* electron-induced dipolar dissociation of gaseous SeO2(OH)2 into O⁻ and SeO(OH)2⁺: CCSD(T)//ωB97X-D3(BJ) (remark: not checked against measurements) thermochemical threshold energy at 0 K 11.84 eV
* gas-phase DEA channel AsH(SiH3) + e⁻ → AsH + SiH3⁻: B2GP-PLYP-D3(BJ)//ωB97X-D3(BJ) (remark: not checked against measurements) thermochemical threshold energy at 0 K 1.32 eV
* the gas-phase dissociative electron attachment e⁻ + Me2SO2 → CH3SO2⁻ + CH3, parent molecule: dimethyl sulfone: B2GP-PLYP-D3(BJ)//ωB97X-D3(BJ) (remark: not checked against measurements) thermochemical threshold energy at 0 K 0.52 eV
* gas-phase dissociative ionization e⁻ + AgCp → Ag⁺ + Cp + 2 e⁻: r2SCAN-D4//ωB97X-D3(BJ) (remark: not checked against measurements) thermochemical threshold energy at 0 K 9.25 eV
* the gas-phase dissociative electron attachment e⁻ + SiCl3(NSi2H6) → SiCl3 + NSi2H6⁻: ωB97M-V//ωB97X-D3(BJ) (remark: not checked against measurements) thermochemical threshold energy at 0 K 2.04 eV
* gas-phase dissociative ionization e⁻ + GaMe2(StBu) → GaMe2⁺ + StBu + 2 e⁻: ωB97M-V//ωB97X-D3(BJ) (remark: not checked against measurements) thermochemical threshold energy at 0 K 9.49 eV
* gas-phase dissociative electron attachment e⁻ + BMe2(NMe2) → BMe(NMe2) + CH3⁻: CCSD(T)//ωB97X-D3(BJ) (remark: not checked against measurements) thermochemical threshold energy at 0 K 4.27 eV
* the gas-phase dissociative ionization e⁻ + NCl → N + Cl⁺ + 2 e⁻: PBE0-D3(BJ)//ωB97X-D3(BJ) (remark: not checked against measurements) thermochemical threshold energy at 0 K 15.98 eV
* reaction SnH2(AsH3)(g) + e⁻ → SnH2⁻(g) + AsH3(g): B2GP-PLYP-D3(BJ)//ωB97X-D3(BJ) (remark: not checked against measurements) thermochemical threshold energy at 0 K -0.53 eV
* electron-induced dipolar dissociation of gaseous MgBr(NH2) into Br⁻ and Mg(NH2)⁺: B2GP-PLYP-D3(BJ)//ωB97X-D3(BJ) (remark: not checked against measurements) thermochemical threshold energy at 0 K 8.08 eV
* gas-phase dissociative ionization e⁻ + InCpCl2 → InCl2 + Cp⁺ + 2 e⁻: PBE0-D3(BJ)//ωB97X-D3(BJ) (remark: not checked against measurements) thermochemical threshold energy at 0 K 10.38 eV
* the gas-phase ion-pair formation e⁻ + ZnEt(OSiH3) → Zn(OSiH3)⁻ + C2H5⁺ + e⁻: CCSD(T)//ωB97X-D3(BJ) (remark: not checked against measurements) thermochemical threshold energy at 0 K 9.12 eV